DFT results

[DFT-HSE06] cubic Y₂O₃ in Ia-3, Zn on the Y site (ZnY), charge +2, spin 3/2, on the Y site with 6 O at a mean 2.28 Å, about C3 symmetry, nucleus: Y with 6 O at 2.20 to 2.39 Å, 2.39 Å from the atom with the most spin, mean of 3 alike (remark: a lower, rearranged state exists; the ground state is unsure; the isotropic part lacks core polarization): isotropic ⁸⁹Y hyperfine coupling a = 2.27 MHz, axial ⁸⁹Y hyperfine coupling b (A∥ = a + 2b) = -0.38 MHz